Computed values

According to DFT-r2SCAN, SnGeSi2Se8 in Pmmm (remark: doubtful: it includes the strain energy of another functional's geometry) has a formation energy of -0.1 eV/atom.

At the SevenNet-l3i5 (machine-learned potential) level, Sc2GeSiO7 in Cm shows a formation energy of -2.8 eV/atom.

At the DFT (LDA) level, Mg2Ni in I4/mcm shows a formation energy of -0.2 eV/atom. In the lab, Mg2Ni (P6222) shows a formation enthalpy of -51.9 kJ/mol.

At the DFT-PBE level, MnCuKS2 in I-4m2 (remark: doubtful: it includes the strain energy of another functional's geometry) shows a formation energy of -0.7 eV/atom.

At the DFT (LDA) level, Ta2I2F11 in C2 (remark: doubtful: it includes the strain energy of another functional's geometry) shows a formation energy of -2.9 eV/atom.

According to DFT-PBE, Sc2BiTiO6 in R3 (remark: doubtful: it includes the strain energy of another functional's geometry) has a formation energy of -2.7 eV/atom.

At the DFT-PBEsol level, WMoSTe3 in Imm2 (remark: doubtful: it includes the strain energy of another functional's geometry) shows a formation energy of -0.3 eV/atom.

According to DFT-PBEsol, ScKNa2F6 in Fm-3m has a formation energy of -3.1 eV/atom.

According to SevenNet-0 (machine-learned potential), L11 CuNi in R-3m has a formation energy of 0.0 eV/atom.

At the rev-vdW-DF2 level, SnMgO2 in P4mm shows a formation energy of -1.9 eV/atom.

At the r2SCAN+rVV10 level, TiFe2BaO6 in R3 (remark: doubtful: it includes the strain energy of another functional's geometry) shows a formation energy of -2.5 eV/atom.

According to DFT-PBE, Ni13Y3B2 in P6/mmm has a formation energy of -0.4 eV/atom.

At the DFT-PBEsol level, Mn2Te3 in R-3 shows a formation energy of -0.1 eV/atom.

According to SevenNet-0 (machine-learned potential), Ta2NbP3 in Amm2 has a formation energy of -0.9 eV/atom.

According to MACE-MPA-0 (machine-learned potential), ZrLi5NAs2 in P4/mmm has a formation energy of -0.8 eV/atom.

According to SevenNet-0+D3(BJ) (machine-learned potential), SiGeCO6 in P2 has a formation energy of -1.8 eV/atom.

At the DFT-PBEsol level, W3VSi8 in P2/m shows a formation energy of -0.5 eV/atom.

At the DFT-PBE level, Hf2Nb in P-3m1 shows a formation energy of 0.2 eV/atom.

According to DFT (LDA), Sn2HfBa3S9 in Cmmm (remark: doubtful: it includes the strain energy of another functional's geometry) has a formation energy of -1.4 eV/atom.

At the DFT-PBE level, CaFeGa in P-3m1 shows a formation energy of 0.0 eV/atom.

According to SevenNet-0 (machine-learned potential), Zn2CdS2Se in P3m1 has a formation energy of -0.7 eV/atom.

According to DFT-r2SCAN, Nb5Te4 in I4/m has a formation energy of -0.4 eV/atom.

According to DFT-PBEsol, HgZnK4Cl8 in Pm has a formation energy of -1.5 eV/atom.

According to PET-OMat-S (machine-learned potential), LiSnTeSe in R3m has a formation energy of -0.6 eV/atom.